D019 WCo3 in P63/mmc, No. 194, +3% equibiaxial strain in (10-10) by DFT-PBEsol (remark: without LO-TO splitting) => ω_max(Γ) 298 cm-1
ordered Ga0.5Al0.5BN2 in R3m, No. 160 by DFT-PBEsol (remark: without LO-TO splitting) => ω_max(Γ) 1150 cm-1